Simulation summary

formula; symmetry; case; method; remark; result
Mo₂PtB₂; Immm, No. 71; -; DFT-PBEsol; -; "minimum optical phonon frequency ω_min at the Γ point (imaginary modes negative) 143.8 1/cm; EPC constant λ 0.460; electronic mean free path at T = 300 K 4.494 nm"
C15 TiCo2; Fd-3m; +1.8% shear strain between [001] and [110]; MEAM (force field); -; minimum optical phonon frequency ω_min at the Γ point (imaginary modes negative) 92.28 1/cm
CaZnGe; F4̄3m, No. 216; -; HSE12; -; minimum optical phonon frequency ω_min at the Γ point (imaginary modes negative) 172.3 1/cm
Na₂MoO₂Se₂; C2/c, No. 15; -; SevenNet-l3i5 (machine-learned potential); doubtful: it relaxed to a cell whose proportions differ from the given one's by over 8%; minimum optical phonon frequency ω_min at the Γ point (imaginary modes negative) 39.59 1/cm
TaNi₆Ga; P6̄m2, No. 187; -; PET-OMat-S (machine-learned potential); -; minimum optical phonon frequency ω_min at the Γ point (imaginary modes negative) 101.6 1/cm
BaSrSeSO₈; P3m1, No. 156; -0.5% biaxial strain in the (10-10) plane; DFT-PBEsol; -; "minimum optical phonon frequency ω_min at the Γ point (imaginary modes negative) -55.20 1/cm; ε∞ (isotropic average) 2.603; mean long-wavelength refractive index 1.613"
La₂PdZnAs₂O₂; P4̄m2, No. 115; +2.4% biaxial strain in the (110) plane; DFT (r2SCAN); -; minimum optical phonon frequency ω_min at the Γ point (imaginary modes negative) 40.82 1/cm
AgHg₂GaSe₄; I4̄2m, No. 121; -; PET-OMAD-S (machine-learned potential); -; minimum optical phonon frequency ω_min at the Γ point (imaginary modes negative) 23.36 1/cm
Mg₂V₂O₇; C2/m, No. 12; -; PET-OMAD-S (machine-learned potential); -; minimum optical phonon frequency ω_min at the Γ point (imaginary modes negative) 103.4 1/cm
Cd₃ZnSe₃Te; Cm, No. 8; at 4.5 GPa; DFT (r2SCAN); -; minimum optical phonon frequency ω_min at the Γ point (imaginary modes negative) 16.75 1/cm
PbZn₃SSe₃; Pmm2, No. 25; -; DFT (LDA); -; minimum optical phonon frequency ω_min at the Γ point (imaginary modes negative) 10.44 1/cm
NiPt₅Cu₄Ga₂; C2/m, No. 12; at 8 GPa; DFT-PBEsol; -; minimum optical phonon frequency ω_min at the Γ point (imaginary modes negative) 30.28 1/cm